First-principles data

bare (001) surface of monoclinic HfO2, intact adsorbed Si2Cl6, coverage 0.95 × 10¹⁴ cm⁻²
functional: r2SCAN on r2SCAN+rVV10 geometries
remark: the surface is metastable, as it has a lower form; at best metastable, as a reacted form is lower
E_vac(with adsorbate) − E_vac(without adsorbate): 0.59 eV

asymmetric 69° grain boundary (-3 -7 5)/(3 -1 11) in L10 TiAl
functional: r2SCAN meta-GGA
remark: without spin, though a magnetic state lies lower
radius of the largest sphere containing no nuclei: 2.30 angstrom

ordered Hf0.5Zr0.5O2 [#7], Sr_{Hf}, polar orthorhombic phase, Hf and Zr in alternate (001) planes, charge -1, spin 1/2, about C1 symmetry, nucleus: Hf with 7 O at 2.04 to 2.25 Å, 3.15 Å from the atom with the most spin
functional: HSE06 hybrid DFT
remark: this charge is never the stable one; the isotropic part lacks core polarization
¹⁷⁷Hf principal hyperfine coupling constant (smallest in magnitude): -5.81 MHz
principal component of A(¹⁷⁷Hf) with the second-largest magnitude: -5.88 MHz
¹⁷⁷Hf A-tensor eigenvalue of largest magnitude: -6.63 MHz

an extra Ag atom in amorphous HfSiO4, Fermi level at mid-gap
functional: r2SCAN meta-GGA
remark: not checked against measurements; a learned potential made the glass
stable charge state q: 1 e

aqueous H2O2 + NH3 oxidation of the Si–H bond of Si(OH)3-H, 3 extra waters included explicitly, relative to the preassociated etchant at 1 M, multistep oxidation path
functional: ωB97M-V/SMD//B3LYP-D4
remark: this method missed its lab check; probably too high, as this functional overestimates saddles with a long O-O bond
ΔG‡(25 °C, largest rise from reactants or any earlier minimum): 85.9 kJ mol⁻¹
lg(k/s⁻¹) per bond from Eyring theory at 25 °C and c(preassociated etchant) = 1 mol/L: -2.3

the reaction Ni(tmeda)(C2H5)Cl* → Ni(tmeda)Cl* + C2H5* on Al-terminated Ni2Al3(10-11), tmeda: tetramethylethylenediamine
functional: harmonic transition-state theory on RPBE//rev-vdW-DF2
log10 of the reverse rate coefficient in s⁻¹ per surface site at 300 °C, for unit coverages of the reacting species: -1.8

surface reaction HCHO* → HCO* + H* on the (0001) face of ruthenium at an initial methylcyclopentadienyl (MeCp) coverage of 1.9 nm⁻², surface cell area 1.59 nm²
functional: rev-vdW-DF2
remark: this method missed its lab check on clean surfaces' barriers; any barrier to entering the layer is left out
transition-state energy referenced to the vapor-phase reactant: -1.30 eV

MgZnO2 [Pmc21], Sn on Zn's site, an ordered alloy
functional: DD-RSH-CAM
remark: a further charge may be stable
max. stable charge state q: 2 e
minimum stable charge state: 0.00 e

clean W(110) surface, surface W atom (bonded to H and 10 W, and to 2 C of the adsorbate; 0.1 Å above the adsorbate-free surface's top heavy atom) beside intact adsorbed butanal, coverage 0.88 × 10¹⁴ cm⁻²
functional: RPBE ΔSCF on r2SCAN+rVV10 geometries
remark: its lab check passed, but had no case like this
E_B(W 4f7/2) (E_F = 0, calibrated to one experimental line): 31.38 eV
W 4f7/2 binding energy shift relative to the substrate peak: -0.01 eV

amorphous ternary oxide containing indium and gallium in a mole ratio of 1 to 5, Ga atom (bonded to 5 O; 3.87 Å from the defect) at interstitial H (charge +1; as a hydroxyl; nearest metals Ga at 2.4 Å, Ga at 2.5 Å, Ga at 2.9 Å, In at 3.0 Å and Ga at 3.1 Å)
functional: r2SCAN meta-GGA
remark: such values missed their lab check; a learned potential made the glass; includes a lasting rearrangement of the glass
NQCC C_Q for Ga-71: 10.0 MHz
EFG asymmetry parameter η: 0.85

RuTi [#221], N_{i}, at 1 bar N2, assuming no compound formation
functional: r2SCAN+rVV10 on rescaled r2SCAN geometries
remark: not checked against measurements; beyond the dilute limit, so only a formal value
log₁₀ solubility of N (N/host atomic ratio) at 100 °C: -0.3

(100) LiF surface, ligand transfer F* + Hacac → acac* + HF, which hands acac to a top Li atom (originally bonded to 5 F), 1.18 nm² surface cell
functional: rev-vdW-DF2//r2SCAN+rVV10
remark: not checked against measurements; other bonds change too
reaction energy to the adsorbed products, referenced to the separated reactants, excluding desorption: 1.28 eV

CH2CCHC* dissociation to CHCCHC* + H* at the (100) surface of iridium
functional: rev-vdW-DF2
remark: this method missed its lab check
E_TS − E_IS, with the adsorbed reactant as initial state: 0.09 eV

α-cristobalite SiO2(101) with 4.9 single silanols per nm², surface O atom (bonded to Si, and to Si of the adsorbate; 0.1 Å below the adsorbate-free surface's top heavy atom; one of 2 alike) beside the adsorbed product of the step O-H* + O-SiCl3* → (O)2SiCl2* + HCl (earlier: SiCl4 binds at O-H and loses Cl as HCl), coverage 0.61 per nm²
functional: r2SCAN+rVV10
remark: the product may have lower forms
bond distance R(O–Si): 1.64 angstrom
length of the O-Si bond to the adsorbed species: 1.62 angstrom

SiO2 on Si(001), Si dangling bond (backed by three Si, a centre of the Pb family) near the interface, 0.9 Å into the Si from interface 1, total charge -1, reaction: Si-H + H in a bond of the channel → bare Si + H2
functional: HSE06 hybrid DFT
remark: one path at one site in one model; the bonds that change differ from those named; this method missed its lab check
energy of the transition state relative to the neutral dangling bond alone, H2 in the gas and an electron at the conduction edge of Si: 0.46 eV
energy of the final state relative to the neutral dangling bond alone, H2 in the gas and an electron at the conduction edge of Si: -0.08 eV

interstitial O in amorphous In-Ga-O with an In/Ga atomic ratio of 1/1, site that relaxes to a peroxide ion in charge state 0, with one O bonded to Ga at 1.94 Å and In at 2.27 Å and the second O to two Ga at 1.89 and 2.07 Å, E_F = E_CBM, μ referenced to ½O2
functional: r2SCAN meta-GGA
remark: a learned potential made the glass; not checked against measurements, and a related check on crystals missed; a single hole may be bound too weakly; one site in one model
charged-state formation energy (q = -1): 0.49 eV

the aqueous cleavage of the Zr-O bond of Zr(OH)3-OZr(OH)3 (a cluster model of ZrO2) by acid hydrolysis with H3O⁺, 2 further explicit waters, etchant at 1 mol/L, hydrolysis
functional: ωB97M-V/C-PCM//B3LYP-D4
remark: this method missed its lab check; the metal has fewer neighbors than in many solids, so may react far more easily than its film; the metal may hold too few waters; ωB97M-V's barriers on metals are below measured ones; forms with a further bridge, which can be much lower, were left out
ΔG‡(25 °C, largest rise from reactants or any earlier minimum): 59.9 kJ mol⁻¹
log10 of the reaction rate per bond in 1/s from the Eyring equation at 25 °C with 1 M etchant: 2.3

interstitial O near the interfaces of the HfO2/SiO2 stack on Si(110), 1.1 Å into the amorphous HfO2 from interface 3, the second interface of SiO2 with HfO2, bonded to 3 Hf + 1 O at charge 0, bonded to 2 Hf at charge -2, Fermi level at the VBM of Si, against O2 molecules
functional: r2SCAN meta-GGA
remark: one site in one model; not checked against measurements
ΔH_f (q = 0): 0.98 eV
ΔH_f (q = -1): 0.03 eV

short-circuited TiN(111)/Hf0.5Zr0.5O2(001)/TiN(111) capacitor with a polar Pca2_1 film and Ti-terminated electrodes, 8 cation planes thick, ordered alloy, rock-salt TiN strained to fit the film, abrupt single-domain model, polarization counted from cubic fluorite, with Hf in place of all the outermost cations at its top interface, at the bottom electrode
functional: PBEsol on r2SCAN+rVV10 geometries
remark: the same calculation in r2SCAN+rVV10 missed its lab check; includes any change in the interface's bonding
ferroelectric modulation of the electron barrier height (polarisation away from minus towards the electrode): 0.43 eV

Ba-doped SrTiO3 perovskite (4 Ba replacing Sr per 8 f.u.), one quasi-random cell, (111) film at -2% biaxial strain, space group Cc, pseudocubic axes a ≤ b ≤ c, single domain at 0 K and fixed strain
functional: DFT (PBEsol)
remark: the same calculation in r2SCAN+rVV10 missed its lab check; functionals disagree over twofold along one direction; functionals disagree on whether it's polar; for one orientation of the dopants; the cell is polar, so this may be a frozen ferroelectric's response; omits the quantum motion that keeps real SrTiO3 non-polar
smallest principal static dielectric constant ε_s,min: 133
middle eigenvalue of the static dielectric tensor: 149
max. principal static k-value: 157

short-circuited capacitor of tetragonal P4mm PbTiO3(001) with VN(001) electrodes, 16 cation planes thick, ending in TiO2 below and PbO above, rock-salt VN strained to fit the film, abrupt single-domain model, polarized toward the top interface, at the interface that the polarization points away from
functional: r2SCAN+rVV10
remark: not checked against measurements; the electrode is strained by up to 5.3%
areal density of Ti(film)–V(electrode) contacts: 26.6 per nm²
shortest Ti(film)–V(electrode) distance: 3.02 angstrom
mean interfacial bond length between film Ti and electrode V: 3.02 angstrom

pristine Si(100) in the p(2×2) asymmetric-dimer structure, one impact of a neutral 25 eV Ar atom, incident at 75° from the normal, on a line that passes 0.90 Å from Si at the top and 1.96 Å from Si 0.7 Å below the top, slab at 0 K
functional: r2SCAN meta-GGA
remark: not checked against measurements; one trajectory, not a mean; too near zero to tell its sign
E(relaxed slab) + E(departed species at rest) − E(initial slab) − E(free projectile): 0.26 eV

rock-salt magnesium monoxide, Li_{Mg}–N_{O}, charge 0, spin 1, about C2v symmetry, nucleus: Mg with 5 O at 2.00 to 2.09 Å and 1 N at 2.25 Å, 2.25 Å from the atom with the most spin
functional: DD-PBE0 on HSE06 geometries
e²qQ/h for ²⁵Mg: 4.64 MHz
Voronoi atomic spin population ρ: 0.025 electrons

rock salt AlN with Nd on 4.17% of the cation sites, stress-free, one quasi-random Al46Nd2N48 cell
functional: HSE06 on r2SCAN+rVV10 geometries
remark: not checked against measurements; 4f levels left out
ΔE_VBM with respect to the wurtzite phase (aligned at anion sites): 0.70 eV
conduction-band offset relative to the wurtzite phase, aligned at the anions: 0.58 eV

fourth intermediate in the aqueous oxidation of the Ge-Si bond of GeH(OH)2-SiH3 (a cluster model of SiGe) by H2O2 with F⁻, 3 further explicit waters, etchant at 1 mol/L, its parts already together, multistep oxidation; at this point: with the bond broken and nothing in its place
functional: ωB97M-V/SMD//B3LYP-D4
IAO partial charge of the central Ge: 0.41 e
IAO charge q(Si) of the leaving atom: 1.02 e

Co at the Ir(111)/N-terminated wurtzite AlN(000-1) coincidence interface, solute coverage 1 atom per 0.77 nm², 4:3 coincidence cell, 30° rotation, AlN strained 1% and 1%
functional: DFT (PBEsol)
remark: the same calculation in r2SCAN missed its lab check; an idealized interface, with no sites tried inside the AlN; the fracture surfaces are metastable
ΔW_sep per solute atom (Rice-Wang), solute on the Ir fracture surface, negative for embrittlement: -1.48 eV

wurtzite gallium mononitride [#186], F_{N}–V_{Ga}, lowest-energy structure taken separately for each charge
functional: DD-r2SCAN
remark: the spin is unsure; not checked against measurements
charge-state transition level (+/0) referenced to the VBM: 1.40 eV
pressure coefficient of the (+1/0) charge transition level with respect to the valence band edge: -6 meV/GPa
d[E_C − ε(+1/0)]/dP: 44 meV/GPa

hydroxylated α-Al2O3(0001) termination with 15.3 μ-OH/nm², surface O atom (bonded to 2 Al, and to W of the adsorbate; accepting an H bond from O; level with the adsorbate-free surface's top heavy atom; one of 2 alike) beside the adsorbed product of the step O-H* + O-WF5* → (O)2WF4* + HF (earlier: WF6 binds at O-H and loses F as HF), coverage 0.73 × 10¹⁴ cm⁻²
functional: r2SCAN+rVV10
remark: the product may have lower forms
smallest bonded O–Al distance: 1.84 angstrom
length of the longest oxygen–aluminum bond: 2.00 angstrom
length of the O-W bond to the adsorbed species: 1.89 angstrom
H···A contact length of the accepted hydrogen bond (D = O): 2.25 angstrom

cobalt disilicide [#225], Sc_{Si}
functional: RPBE on r2SCAN geometries
remark: not checked against measurements
Sc impurity formation energy, referenced to bulk Sc and bulk Si: 0.49 eV

β-gallium sesquioxide [#12], Fe_{Ga}–Li_{i}, charge +1, spin 5/2, on the Ga site with 6 O at a mean 2.00 Å, about C1 symmetry, nucleus: Li with 4 O at 1.74 to 2.23 Å and 3 Ga at 2.31 to 2.60 Å, part of the defect, 3.68 Å from the atom with the most spin
functional: HSE06 hybrid DFT
smallest-magnitude principal value of the ⁷Li hyperfine tensor: 0.18 MHz
A(⁷Li) principal value (middle in magnitude): 0.26 MHz
⁷Li principal hyperfine coupling constant of largest magnitude: 2.24 MHz

molybdenum monocarbide [#187], Be_{C}, rich limits from the elemental reference phases or the onset of spontaneous vacancy formation, neglecting secondary compound phases
functional: RPBE on r2SCAN geometries
remark: not checked against measurements
heat of solution of bulk beryllium at the Mo-rich limit: 2.56 eV
heat of solution of bulk beryllium at the C-rich limit: 2.93 eV

amorphous mixed oxide of indium, gallium and zinc in the atomic proportions 5:1:6, Zn atom (bonded to 4 O; 3.80 Å from the defect) at interstitial H (charge -1; as a hydroxyl; nearest metals Zn at 2.3 Å, Zn at 2.4 Å, Zn at 2.5 Å, In at 2.9 Å and Zn at 2.9 Å)
functional: LAK on r2SCAN geometries
remark: such values missed their lab check; a learned potential made the glass; it may ionize in a larger cell; metals trap two of the electrons, and in HSE06 such forms are almost never as stable as charge +1; includes a lasting rearrangement of the glass
⁶⁷Zn quadrupole coupling C_Q (eQV_zz/h): 15.6 MHz